First-principles data

1. Tl₂Ag₂GeTe₄ [No. 42]: vdW-DF-cx total magnetic moment per atom 0.00 μB/atom
2. PrPd₂Ga₃ [No. 191]: PBEsol (remark: 4f moments left out) total magnetic moment per atom 0.00 μB/atom